Computed values

cristobalite-like germanium diselenide (space group I-42d), B at an interstitial site; r2SCAN+rVV10; dNN(B–Se) at q = -3: 2.00 Å